At the PBE+D3(BJ) level, β-PbO (space group Pbcm) (+4.5% shear strain between [001] and [100]) shows an electron effective mass of 0.31 m_e.
According to DFT (PBEsol), In2PAs (space group Pmm2) (+4.5% biaxial strain in the (001) plane) has a longest P–neighbour distance in the first coordination sphere of 2.600 Å and an out-of-plane strain normal to (001) of -5.241 %.